Calculated properties

Task: estimate the CAM-B3LYP result for trigonal S4Se6Sn4Ti (P3m1) (at a pressure of 1 GPa).
Answer: calculated band gap 3.43 eV

Q: What does PBE0+SOC give for orthorhombic barium oxide BaO3 (Aea2)?
A: The calculated band gap is 5.22 eV.

Q: What does GW (G0W0 from r²SCAN) give for monoclinic indium aluminum selenide InAlSe3 (Cc)?
A: The calculated band gap is 2.55 eV.

Q: What does LDA give for monoclinic Ag3Se2Te4Tl3 (C2/m)?
A: The calculated band gap is 0.00 eV.

Task: estimate the DD-RSH-CAM+SOC result for rhombohedral lead mercury zinc sulfide PbHgZn2S4 (R3m) (in the CdHgZn2S4 lattice).
Answer: calculated band gap 1.95 eV

Task: estimate the HSE06 result for BaRh3Ge2 (P6/mmm).
Answer: calculated band gap 0.00 eV

Q: What does WC give for rhombohedral intermetallic TiTaNb2Mo4 (R-3m)?
A: The calculated band gap is 0.00 eV.

Q: What does HSE12 give for NiAs-type MgSe (P6_3/mmc)?
A: The calculated band gap is 3.64 eV.
Experiment gives MgSe (zinc blende, F-43m) a band gap of 4.05 eV (300 K).